[EV93] tetragonal ordered HgS0.25Se0.5Te0.25 in I-42m: computed energy gap between occupied and unoccupied states = 0.000 eV
[HSE06] Ga4Al2BP7 in R3m, Cd substituting for Ga (site 4 of 4), 1 in 16: computed energy gap between occupied and unoccupied states = 0.000 eV
[r2SCAN+D3(BJ)-ATM+SOC] orthorhombic BiSbTe in Pnma: computed energy gap between occupied and unoccupied states = 0.000 eV
[PBEsol] Sn2NiF6, Ga_Ni in a sheet, 1 of 4 replaced: computed energy gap between occupied and unoccupied states = 0.000 eV
[B1WC] CrF5 in Pbcm: computed energy gap between occupied and unoccupied states = 2.311 eV, maximum spin magnetic moment on a single atom = 0.981 μB
[HSE06] orthorhombic Ga4NPAs2 in Amm2, Si_As, 1 of 8 replaced: computed energy gap between occupied and unoccupied states = 0.000 eV
[r2SCAN] orthorhombic GeSi5 in C222, neutral V_Si (site 2 of 7), 48 atoms/cell: computed energy gap between occupied and unoccupied states = 0.000 eV
[OFR2] trigonal ordered Ga0.5Al0.5P0.75As0.25 in P3m1, neutral P_Al (next to 4 P), 32 atoms/cell: computed energy gap between occupied and unoccupied states = 0.000 eV